Calculated properties

| Crystal | Space group | System | Theory | Remark | Average outward breathing displacement of the defect's nearest neighbours [Å] | Maximum host-atom displacement [Å] |
|---|---|---|---|---|---|---|
| trigonal Ga<sub>3</sub>PAs<sub>2</sub> | P3m1, trigonal | neutral antisite Ga on the As sublattice (site 1 of 2), in-plane biaxial strain of +0.5%, (0001) orientation (pseudocubic {111}), 24-atom simulation cell | DFT-PBE | - | 0.018 | 0.053 |
| orthorhombic titanium molybdenum silicide Ti<sub>3</sub>MoSi<sub>8</sub> | Imm2, orthorhombic | neutral vacancy on the Ti sublattice (site 2 of 2), 36-site supercell | DFT-PBE | - | -0.111 | 0.214 |
| InScO3 | R32 | neutral Sc-on-In antisite, 40-atom cell | DFT-PBE | - | -0.055 | 0.074 |
| monoclinic ordered Hg<sub>0.4</sub>Zn<sub>0.6</sub>S<sub>0.4</sub>Te<sub>0.6</sub> | Cm, monoclinic | neutral vacancy on the S sublattice (next to 4 Hg), 30-site supercell | DFT-PBEsol | - | -0.187 | 1.869 |
| rhombohedral ordered AlP<sub>0.75</sub>As<sub>0.25</sub> | R3m, rhombohedral | neutral antisite Al on the P sublattice (site 2 of 3), 32-site supercell | DFT-PBE | - | 0.153 | 0.197 |
| rhombohedral ordered In<sub>0.5</sub>Ga<sub>0.5</sub>P | R-3m, rhombohedral | neutral antisite Ga on the P sublattice, 28-site supercell | DFT (r2SCAN) | - | 0.235 | 0.430 |
| monoclinic titanium molybdenum nitride Ti<sub>4</sub>MoN<sub>5</sub> | C2/m, monoclinic | neutral vacancy on the N sublattice (next to 2 Mo and 4 Ti), 30-site supercell | DFT (r2SCAN) | - | -0.056 | 0.179 |
| tetragonal scandium tantalate | I4<sub>1</sub>md, tetragonal | neutral vacancy on the Ta sublattice, 36-site supercell | DFT-PBE | - | 0.246 | 0.658 |
| Ge3Si3N8 | Pm | neutral Si vacancy (site 3 of 3), 28-atom cell | DFT-PBE | - | 0.138 | 0.270 |
| CuPt-ordered GaAs<sub>0.5</sub>Sb<sub>0.5</sub> | R3m, rhombohedral | neutral antisite As on the Ga sublattice (next to 1 As and 3 Sb), 28-site supercell | DFT-PBE | - | 0.114 | 0.298 |
| rhombohedral CdMnSSe | R3m, rhombohedral | neutral antisite Cd on the Mn sublattice, 32-site supercell | DFT-PBEsol | - | 0.092 | 0.095 |
| SiGe2 | P3m1 | neutral Ge vacancy (site 8 of 8), 36-atom cell | DFT (r2SCAN) | - | -0.353 | 0.395 |
| orthorhombic zirconium niobium molybdenum nitride Zr<sub>2</sub>NbMoN<sub>4</sub> | Pmm2, orthorhombic | neutral vacancy on the Mo sublattice, 32-site supercell | DFT (LDA) | - | 0.145 | 0.191 |
| SiGeO4 | Pnc2 | neutral Si vacancy, 24-atom cell | DFT (r2SCAN) | - | 0.105 | 0.201 |
| rhombohedral Zr<sub>2</sub>PdNiSn<sub>2</sub> intermetallic | R3m, rhombohedral | neutral antisite Pd on the Zr sublattice (10-fold site), 24-site supercell | DFT-PBEsol | - | -0.030 | 0.117 |
| monoclinic scandium aluminum nitride Sc<sub>2</sub>AlN<sub>3</sub> | C2/m, monoclinic | neutral vacancy on the N sublattice (site 2 of 4), 24-site supercell | DFT-PBEsol | - | 0.062 | 0.096 |
| YSc2In2N5 | C2/m | neutral Sc-on-In antisite, 30-atom cell | DFT-PBEsol | - | -0.061 | 0.092 |
| rhombohedral ordered Cd<sub>0.25</sub>Hg<sub>0.25</sub>Zn<sub>0.5</sub>S | R3m, rhombohedral | neutral vacancy on the Hg sublattice, 32-site supercell | DFT-PBEsol | - | -0.224 | 0.259 |
| 2H-molybdenum disulfide | - | neutral vacancy on the Mo sublattice, 24-site supercell | rev-vdW-DF2 | - | -0.009 | 0.029 |
| HfTaNbC3 | Imm2 | neutral Nb vacancy, 30-atom cell | DFT (r2SCAN) | - | 0.088 | 0.125 |
| cubic vanadium platinum silicide VPtSi | F-43m, cubic | neutral vacancy on the vanadium sublattice, 24-site supercell | DFT (r2SCAN) | doubtful | 0.107 | 0.107 |
| trigonal indium gallium aluminum phosphide InGaAlP<sub>3</sub> | P3m1, trigonal | neutral vacancy on the Ga sublattice (site 1 of 2), 36-site supercell | DFT-PBE | - | -0.036 | 0.088 |
| rhombohedral Li<sub>5</sub>Sn<sub>2</sub> intermetallic | R-3m, rhombohedral | neutral vacancy on the Li sublattice (next to 4 Li and 4 Sn), 28-site supercell | DFT (r2SCAN) | - | -0.197 | 0.417 |
| triclinic ordered YGaAl<sub>0.5</sub>In<sub>0.5</sub>N<sub>3</sub> | P1, triclinic | neutral vacancy on the Y sublattice (site 1 of 2), 36-site supercell | DFT-PBE | - | 0.188 | 0.300 |
| orthorhombic distrontium cuprate | Immm, orthorhombic | neutral vacancy on the Sr sublattice, 30-site supercell | DFT-PBE | - | 0.181 | 0.204 |
| rhombohedral ordered Ga<sub>0.25</sub>Al<sub>0.75</sub>N | R-3m, rhombohedral | neutral vacancy on the Ga sublattice, 32-site supercell | DFT-PBE | - | 0.081 | 0.081 |
| 1T-platinum diselenide | - | neutral vacancy on the Pt sublattice, 27-site supercell | PBE+D3(BJ) | - | 0.094 | 0.321 |
| B20 manganese monosilicide | P2<sub>1</sub>3, cubic | neutral antisite Mn on the Si sublattice, 32-site supercell | DFT-PBEsol | doubtful | -0.024 | 0.084 |
| WMoCuAl5 | P4/mmm | neutral Cu-on-Mo antisite, 32-atom cell | DFT-PBE | - | -0.018 | 0.093 |
| trigonal tantalum niobium carbide TaNb<sub>2</sub>C<sub>3</sub> | P-3m1, trigonal | neutral vacancy on the C sublattice (next to 3 Nb and 3 Ta), 24-site supercell | DFT-PBE | - | 0.037 | 0.043 |
| chromium gallium carbide MAX phase | - | neutral vacancy on the Cr sublattice, 32-site supercell | DFT-PBEsol | - | -0.076 | 0.079 |
| Mg3ZnO4 | Pm | neutral O vacancy (site 3 of 4), 32-atom cell | DFT-PBEsol | - | 0.009 | 0.027 |